First-principles data

MgCuP (space group P6_3mc, no. 186)
functional: SevenNet-l3i5 (machine-learned potential)
single-crystal elastic constant C44: 34.45 GPa
Poisson's ratio from the Hill-averaged bulk and shear moduli: 0.343
polycrystalline longitudinal sound velocity: 5.519 km s⁻¹
speed of sound (shear waves, polycrystal): 2.698 km s⁻¹
Debye temperature ΘD from the average sound velocity: 363.8 K

Cs2MgCl4 (space group I4/mmm, no. 139)
functional: r²SCAN+D3(BJ)
enthalpy of formation: -2.34 eV atom⁻¹